Simulation summary

optB86b-vdW predicts that a 4-layer stack of GaS in AbbA BaaB AccA CaaC stacking (sites lettered from the bottom, anions in capitals) (remark: not checked against measurements) has a lattice constant a (taken from the isolated layer and kept fixed) of 3.592 Å, an electrostatic potential difference (vacuum above minus vacuum below) of -16.0 mV and a P_2D (out of plane, positive upward) of -0.142 pC/m. DD-PBE0 on HSE06 geometries predicts that the complex formed by an Al-for-Hf substitution and an Y-for-Zr substitution (Al<sub>Hf</sub>–Y<sub>Zr</sub>) in Hf1 O4 Zr1 [Pc, #7] (polar orthorhombic phase, Hf and Zr in alternate (001) planes, charge -1, spin 1/2, about C1 symmetry, nucleus: Zr with 7 O at 2.00 to 2.31 Å, 3.2 Å from the atom with the most spin) (remark: this charge is never the stable one; the isotropic part is numerically unsure by about 3 MHz; the isotropic part lacks core polarization) has an isotropic hyperfine parameter a for zirconium-91 of 1.53 MHz. r2SCAN+rVV10//rev-vdW-DF2 gives HCOOH* → HCO* + OH* on CH<sub>2</sub>CHCH<sub>2</sub>-precovered Rh(111) (3.0 CH<sub>2</sub>CHCH<sub>2</sub>/nm²) (periodic surface cell of 1.01 square nanometres) (remark: the same calculation in rev-vdW-DF2 missed its lab check on clean surfaces' barriers; the slab's lower magnetic state isn't used) an E<sub>a</sub> from the adsorbed reactant of 0.24 eV. optB88-vdW//rev-vdW-DF2 gives AlH(CH<sub>3</sub>)<sub>2</sub>* on Al-terminated θ-CuAl<sub>2</sub>(001) with 9.6 Cl* per nm² already present (periodic surface cell of 1.46 square nanometres) (remark: the same calculation in rev-vdW-DF2 missed its lab check on clean surfaces; the surface itself rearranges; the layer rearranges into a higher form than its reference, and a lower one may exist; the layer has a lower arrangement that the search missed; may include a further rebuilding of the surface; it binds differently on the clean surface) a ΔE<sub>ads</sub> relative to the clean surface (positive = weaker adsorption) of 0.07 eV. HISS predicts that the complex formed by a Si vacancy and a F interstitial defect (V<sub>Si</sub>–F<sub>i</sub>) in 4H-SiC [P6<sub>3</sub>mc, #186] (Si_h site, net magnetic moment 1 μB when the charge is 0 and 2 μB when it is -1) (remark: the spin is unsure; may be a broken-symmetry spin state) has a mass-weighted displacement ΔQ between charge states 0 and -1 of 1.47 amu^½ Å and a maximum displacement of any atom between the q = 0 and q = -1 geometries of 0.26 Å. ωB97M-V/SMD//B3LYP-D4 with 12 explicit outer waters predicts that the acid dissociation [Pd(SO<sub>4</sub>)(H<sub>2</sub>O)<sub>3</sub>] ⇌ [Pd(SO<sub>4</sub>)(OH)(H<sub>2</sub>O)<sub>2</sub>]⁻ + H⁺ in water (ligand, in any protonation state: sulfate) (remark: this method missed its lab check; the method's mean absolute error on like measurements is 1.6 log units) has an acid dissociation exponent at 25 °C of 7.2 and a standard reaction Gibbs energy at 25 °C of 41.2 kJ/mol. HSE06-D3(BJ)//r2SCAN+rVV10 gives the reaction Sc* + 3 F* + iPrOH(g) → Sc vacancy + ScF2(OiPr)(g) + HF(g) at a top Sc atom (originally bonded to 5 F) on 5-fold site on the ScF<sub>3</sub>(100) surface (in-plane supercell area: 1.62 nm2) (remark: r2SCAN+rVV10 missed its lab check on which materials etch; includes a rearrangement of the surface; the vacancy's form may be peculiar to r2SCAN+rVV10) an overall reaction energy, normalized per atom removed of 6.27 eV. PBEsol on HSE06 geometries predicts that the complex formed by substitutional Au and substitutional Ga (Au<sub>Si</sub>–Ga<sub>Si</sub>) in Si (charge +1, spin 1/2, about Cs symmetry, nucleus: Si with 3 Si at 2.34 to 2.36 Å and 1 Au at 2.42 Å, with the most spin) (remark: the isotropic part lacks core polarization) has a ²⁹Si a<sub>iso</sub> of -46.3 MHz and a ²⁹Si dipolar hyperfine coupling T (A∥ = a<sub>iso</sub> + 2T) of -20.9 MHz. r²SCAN predicts that normal-density amorphous SiO<sub>2</sub> prepared by bond switching with a single Ni interstitial (charge state q = 0, lowest-energy site per supercell, averaged over supercells) (remark: the glass is a bond-switching model) has a Bader charge on the Ni atom of 0.11 e and a net spin moment of 0.0 μ_B. HSE predicts that the complex formed by a F-for-O substitution and a Li-for-Ga substitution (F<sub>O</sub>–Li<sub>Ga</sub>) in beta-Ga<sub>2</sub>O<sub>3</sub> [C2/m, #12] (charge +2, spin 3/2, on the Ga site with 4 O at a mean 1.84 Å and the O site with 4 Ga at a mean 2.01 Å, about Cs symmetry, nucleus: Ga with 6 O at 1.93 to 2.06 Å, 2.02 Å from the atom with the most spin, mean of 2 alike) (remark: the ground state is unsure) has an e²qQ/h for ⁶⁹Ga of 12.9 MHz, an asymmetry parameter η of 0.75, a net unpaired spin inside the atomic Voronoi polyhedron of -0.007 electrons, an atomic s spin population ρ<sub>s</sub> (PAW sphere) of -0.004 electrons and an atomic p spin population ρ<sub>p</sub> (PAW sphere) of -0.007 electrons. harmonic transition-state theory on r2SCAN+rVV10//rev-vdW-DF2 gives the reaction Al(CH3)2Cl* → Al(CH3)Cl* + CH3* on Al-terminated RuAl(100) precovered with 2.5 Me-amd per nm² (1.61 nm² cell, Me-amd: N,N'-dimethylacetamidinate) (remark: the same calculation in rev-vdW-DF2 missed its lab check on clean surfaces' barriers; the layer rearranges into a higher form than its reference, and a lower one may exist; may be too fast, as any rise to the separated fragments isn't counted) a log10 of the forward rate coefficient in s⁻¹ at 200 °C of 2.0, a log10 of the forward rate coefficient in s⁻¹ at 300 °C of 3.9 and a log10 of the forward rate coefficient in s⁻¹ at 400 °C of 5.3. HSE gives the complex formed by a F-for-O substitution and a N-for-O substitution (F<sub>O</sub>–N<sub>O</sub>) in rhombohedral LaAlO<sub>3</sub> [R-3c, #167] (ground-state structure at each charge state q) (remark: rough, as the host's stress is far from linear; the supercell may bias an open shell's anisotropy; not checked against measurements) a strain derivative of the defect formation energy, dE_f/dε, for biaxial tension in the (001) plane, q = +1, E<sub>F</sub> at the VBM of -75 meV/%, a dE_f/dε for uniaxial stress ∥ [100] (ε > 0 in tension, q = +1, E<sub>F</sub> = E<sub>VBM</sub>, min. over orientations) of -50 meV/% and a max. dE_f/dε over orientations (uniaxial stress ∥ [100], tensile ε > 0, q = +1, E<sub>F</sub> = E<sub>VBM</sub>) of 12 meV/%. PBE0-D3(BJ)//ωB97X-D3(BJ) predicts that gaseous Ru(tmm)Cl2(CO)2 (tmm: trimethylenemethane) (remark: a species has a lower, rearranged form) has a ΔE(singlet → triplet) of 61.9 kJ/mol. rev-vdW-DF2 gives an ordered monolayer of the phosphonic acid C10H6F17O3P (R-PO(OH)2 → RPO3H* + H*, R = 1H,1H,2H,2H-perfluorodecyl, H* on a surface anion) on pristine (1-102) face of the α polymorph of Al<sub>2</sub>O<sub>3</sub> (areal density 3.08 nm⁻², 3-molecule supercell) (remark: this kind of calculation missed its lab check; such changes were mostly too negative; protons moved, so the layer isn't quite the equation's product) a ΔΦ (vacuum level shift, no band bending) of 0.70 eV. rev-vdW-DF2 predicts that solid Ga(hfac)(Me)2 (hypothetical molecular solid isotypic with the indium analogue, ordered approximant of a disordered crystal, I41/a, Z(primitive) = 8) (remark: this method missed its lab check on differences between like compounds; melting and decomposition are ignored; this method overstates metal-organics' vapor pressures, on average over tenfold; this functional's sublimation energies depend on the pseudopotentials) has a log10 VP (Pa, -75 °C) of -0.8, a log10 VP (Pa, -25 °C) of 2.7, a log10 VP (Pa, 25 °C) of 5.1 and a temperature at which the vapour pressure of the solid reaches 1 Torr of 238 K. r2SCAN with a full core hole predicts that an O atom (neighbours Ga at 1.85 Å (which has 4 O), Zn at 1.92 Å (4 O), Zn at 1.94 Å (4 O)) in non-crystalline Ga-Zn oxide of metal composition Ga:Zn = 1:2 (sample 1, generated by quenching, no defect introduced, smeared by 1 eV, energy axis anchored to the peak position measured for ZnO) (remark: not checked against measurements; a learned potential made the glass) has an O K-edge σ<sub>abs</sub> at peak 1 of 5 of 0.98 Mb, a peak absorption cross section at the oxygen K edge (2nd peak out of 5) of 0.88 Mb, an O K-edge absorption cross section at the 3rd of 5 peaks of 0.58 Mb, an O K-edge NEXAFS peak height (absolute cross section, 4th of 5 peaks) of 0.55 Mb and an O K-edge NEXAFS peak height (absolute cross section, 5th of 5 peaks) of 0.39 Mb. r²SCAN gives interstitial Zn in MgAl2O4 spinel [Fd-3m] a d<sub>NN</sub>(Zn–O) at q = 0 of 1.88 Å and a d<sub>NN</sub>(Zn–O) at q = -2 of 2.02 Å. DD-PBE0 on HSE06 geometries gives Be on Ga's site next to Mg on Ga's site in wurtzite GaN [P63mc] (charge -1, spin 1/2, about C1 symmetry, nucleus: Mg with 4 N at 2.01 to 2.21 Å, part of the defect, 2.21 Å from the atom with the most spin) (remark: the isotropic part lacks core polarization) an A<sub>iso</sub>(²⁵Mg) of 4.13 MHz and an anisotropic ²⁵Mg hyperfine coupling constant b (A∥ = a + 2b) of -2.00 MHz. r2SCAN+rVV10 gives a C atom (in C5H5F3O2; bonded to 2 C and O) of reacted trifluoroacetylacetone (enol) (turned into C6H8F3O2 (with CH3 from the slab, on Si)) on α-cristobalite SiO2(101) with 2.4 OSiMe3 and 2.4 OH per nm² (coverage 0.61 per nm²) (remark: one of several forms of this termination; other products may be lower) a min. C-C bond distance of 1.34 Å, a maximum C–C bond length of 1.49 Å, a C–O bond length of 1.35 Å and a perpendicular height above the outermost heavy atom of the adsorbate-free substrate of 1.9 Å. ωB97X-D3(BJ) predicts that an intermediate of the gas-phase oxidative addition Rh(hfac)(CO) + HCl → RhH(hfac)Cl(CO) (singlet, with both the old and the new bonds; hfac: hexafluoroacetylacetonate) has a r(Cl–H) of the scissile bond of 1.40 Å, a Cl-H MBO (bond broken on reaction) of 0.70, a separation of the rhodium and chlorine atoms between which the reaction forms a bond of 2.39 Å, a Mayer bond order (MBO) of the Rh–Cl bond created during the reaction of 0.57, a separation of the rhodium and hydrogen atoms between which the reaction forms a bond of 1.80 Å and a Mayer bond order (MBO) of the Rh–H bond created during the reaction of 0.31. HSE06 ΔSCF predicts that an O atom (bonded to 2 Si at 1.67 to 1.71 Å with an angle of 121°; 2.6 Å from the defect's centre; 0.9 Å into the amorphous SiO2 from the Si/SiO2 interface at the channel's upper face) at an O vacancy (charge 0; 2.2 Å into the amorphous SiO2 from the SiO2/HfO2 interface nearest the channel's upper face) in a stack of HfO<sub>2</sub> on SiO<sub>2</sub>/Si(110) (remark: atoms' shifts narrowly missed their lab check; one small model of the interface) has an O 1s chemical shift relative to the same atom in the absence of the defect of -0.64 eV. DD-PBE0 on HSE06 geometries predicts that the complex formed by a Ge-for-Zr substitution and a N-for-O substitution (Ge<sub>Zr</sub>–N<sub>O</sub>) in monoclinic ZrO<sub>2</sub> (charge 0, spin 1/2, on the O site with 3 Zr at a mean 2.09 Å, about C1 symmetry, nucleus: O with 1 Ge at 1.86 Å and 2 Zr at 2.07 to 2.18 Å, 2.73 Å from the atom with the most spin) (remark: this charge is never the stable one) has an isotropic hyperfine interaction with the oxygen-17 nucleus of -5.65 MHz, a ¹⁷O dipolar hyperfine coupling T (A∥ = a<sub>iso</sub> + 2T) of -3.17 MHz, a ¹⁷O quadrupolar coupling constant C<sub>Q</sub> of -3.98 MHz and a net unpaired spin inside the atomic Voronoi polyhedron of 0.016 electrons. r2SCAN+rVV10 on r2SCAN geometries predicts that the recoil ejection of TiO2 from the surface of O-substituted TiN(100) (2.8 O per nm² on N sites), initially bare (TiO<sub>2</sub> kicked as a unit along the outward surface normal, shared ligands included, bound by 3 Ti-N and 8 O-Ti bonds, Ti 0.22 Å below the topmost atom, 0.71 nm² supercell, T = 0 K) (remark: not checked against measurements) has a frozen-geometry removal energy E<sub>rem</sub> of neutral TiO<sub>2</sub> of 16.85 eV. ωB97X-D3(BJ) gives the transition state of the gas-phase protolysis MoH2(EtCp)2 + HI → MoH(EtCp)2I + H2 (on the S = 0 spin surface) an abs(ν<sub>imag</sub>) of 622 cm-1, a bond length d_Mo–H of the additional bond between the two reacting species of 2.44 Å, a Mo–H Mayer BO (additional inter-reactant bond) of 0.16 and a Hirshfeld charge of the first reactant fragment of 0.58 e. G0W0@ωB97X-D3(BJ)//ωB97X-D3(BJ) predicts that gaseous SnF3(OH) (name: trifluoro(hydroxo)tin) (remark: not checked against measurements) has an ionization energy of occupied level 2, counted from the highest, degenerate levels grouped of 14.2 eV, an ionization energy of occupied level 3, counted from the highest, degenerate levels grouped of 15.5 eV, an ionization energy of occupied level 4, counted from the highest, degenerate levels grouped of 16.0 eV, an ionization energy of occupied level 5, counted from the highest, degenerate levels grouped of 16.7 eV, an ionization energy of occupied level 6, counted from the highest, degenerate levels grouped of 17.9 eV and an ionization energy of occupied level 7, counted from the highest, degenerate levels grouped of 19.6 eV. PBEsol on HSE06 geometries predicts that a Zr-for-La substitution (Zr<sub>La</sub>) in hexagonal La<sub>2</sub>O<sub>3</sub> (charge 0, spin 1/2, about Cs symmetry, nucleus: Zr with 5 O at 2.06 to 2.17 Å, part of the defect and with the most spin) (remark: hardly checked against measurements for such a metal; this charge is never the stable one; the orbital term is left out, and may be large; the isotropic part lacks core polarization) has a ⁹¹Zr anisotropic hyperfine coupling constant b (A∥ = a + 2b) of -6.65 MHz. r2SCAN on r2SCAN+rVV10 geometries gives a Ti atom (bonded to 4 I, and to O and 2 Ir of the surface) of intact adsorbed TiI4 on Ir(111) with one fcc-bound O atom per four top-layer Ir atoms (2×2 periodicity) (at a coverage of 0.98/nm²) (remark: at best metastable, as a reacted form is lower; a bond of the surface opens) an initial-state Bader charge of Ti (no core hole) of 1.74 e, a Ti Bader charge (core-hole state, incl. hole charge) of 1.39 e and a Bader electrons gained by the adsorbate upon core-hole creation (overestimates the charge transfer) of 1.18. r²SCAN predicts that a Cd-for-Ga substitution (Cd<sub>Ga</sub>) in Ga1 P1 (q = -1) (remark: such values missed their lab check, which had only other elements; one k-point can split like atoms by about 0.3 eV) has an initial-state E<sub>B</sub>(defective) − E<sub>B</sub>(pristine) for P 2p, averaged over 4 atoms 2.5 Å from the defect center of -0.73 eV and an initial-state E<sub>B</sub>(defective) − E<sub>B</sub>(pristine) for Ga 2p, averaged over 12 atoms 3.9 Å from the defect center of -0.37 eV. r2SCAN+rVV10 predicts that lanthanum-doped HfO<sub>2</sub> in the polar Pca2_1 phase, La on 12.5% of cation sites with compensating V_O on 3.12% of O sites ((001) epitaxial film, biaxial strain of +2%, alloy modelled by one Hf<sub>28</sub>La<sub>4</sub>O<sub>62</sub> SQS, spatially uniform switching by oxygen transit through the metal planes, via Pbcm) (remark: not checked against measurements; the polar phase is strongly distorted; includes an atom's hop to another site) has a polarization reversal barrier of 177.4 meV per formula unit, an energy of the switched state relative to the initial state, with the dopant sites unchanged of 49.4 meV per formula unit and a P<sub>s</sub> along c (ΔP/2) of 77.3 μC/cm2. r²SCAN predicts that an O atom (bonded to 5 Zn at 2.00 to 2.19 Å) in non-crystalline In-Zn oxide of metal composition In:Zn = 1:3 (quenched, defect-free, sample ID 7) (remark: such values missed their lab check; a learned potential made the glass) has a NQCC C_Q for ¹⁷O of 1.57 MHz and an electric field gradient asymmetry parameter of 0.84. ωB97X-D3(BJ) predicts that the gas-phase protolysis Ni(CH2CHCH2)Cp + CH3C(O)OH → Ni(CH3C(O)O)Cp + CH3CHCH2 has a ΔS‡ for the triplet channel referenced to the isolated reactants (T = 298 K, p = 1 bar) of -151.7 J/(mol K) and a ZPE correction to ΔH‡ (triplet surface, relative to separated reactants) of -12.4 kJ/mol. DFT-LDA gives rock salt GaN with Ca on 8.33% of the cation sites and Nb on 4.17% of the cation sites (stress-free, one quasi-random Ga42Ca4Nb2N48 cell) (remark: the same calculation in r2SCAN+rVV10 missed its lab check) a ΔE relative to wurtzite of 655.0 meV per formula unit.